| crystal | space group | functional | remark | result |
|---|---|---|---|---|
| tetragonal Hg4CdS5 (mercury cadmium sulfide) | I-4m2, no. 119 | MN15-L | - | hole eff. mass (directional harmonic avg.) 0.120 mₑ |
| monoclinic SnBiF5 (tin bismuth fluoride) | C2/c, no. 15 | PBEsol+D3(BJ) | doubtful | hole eff. mass (directional harmonic avg.) 0.757 mₑ |
| orthorhombic Zn3MgSe2Te2 | Amm2, no. 38 | LDA | - | hole eff. mass (directional harmonic avg.) 0.224 mₑ |
| cubic Ba2AuP (barium gold phosphide) | Fm-3m, no. 225 | WC | - | hole eff. mass (directional harmonic avg.) 0.244 mₑ |
| rhombohedral PbCd4STe4 | R3m, no. 160 | r²SCAN | - | hole eff. mass (directional harmonic avg.) 0.387 mₑ |
| rhombohedral Li4SrAs2 (lithium strontium arsenide) | R-3m, no. 166 | BEEF-vdW | - | hole eff. mass (directional harmonic avg.) 0.362 mₑ |
| orthorhombic Y2S2Se | Immm, no. 71 | EV93 | - | hole eff. mass (directional harmonic avg.) 0.771 mₑ |
| trigonal Sr2SeH2 | P-3m1, no. 164 | optB88-vdW | - | hole eff. mass (directional harmonic avg.) 0.556 mₑ |
| monoclinic BiSbSTeSe | Cm, no. 8 | GAM | - | hole eff. mass (directional harmonic avg.) 0.521 mₑ |
| rhombohedral SnGeO3 | R3, no. 146 | HLE16 | - | hole eff. mass (directional harmonic avg.) 0.946 mₑ |
| rhombohedral Ca2HgO3 (calcium mercury oxide) | R-3m, no. 166 | SCAN+rVV10 | - | hole eff. mass (directional harmonic avg.) 1.141 mₑ |
| orthorhombic CdLiFrTeSe | C222_1, no. 20 | PBEsol | - | hole eff. mass (directional harmonic avg.) 0.409 mₑ; G_VRH 11.58 GPa; VRH Young's modulus 29.54 GPa; Poisson's ratio (Hill) 0.276; polycrystalline longitudinal sound velocity 2.519 km/s |